First-principles data

compound	symmetry	case	functional	remark	surface energy γ [J/m²]
Ta2MoOs	Fm-3m	(211) surface	r2SCAN	-	3.41
sarcopside-type Ni₃(PO₄)₂(1 0 2) slab	-	-	r2SCAN+U+rVV10	-	0.88
chalcopyrite GaAs₀.₅P₀.₅(1 1 0) slab	-	-	r2SCAN+rVV10	-	0.95
Ba₁₅ZnO₄F₂₄(2 0 1) slab	Cm	-	r2SCAN	-	0.37
Zr₃BeP₂(1 0 1) slab	Pnma	-	r2SCAN+rVV10	-	2.21
Mg₄PdGa(3 1 2) slab	I422	-	r2SCAN	-	0.95
ZnMnSiO₄(31̄2̄1) slab	R3̄	-	r2SCAN+U	perhaps lowered by a distortion	1.12
Rh3Te8	R-3	(02-21) surface	r2SCAN+rVV10	-	0.79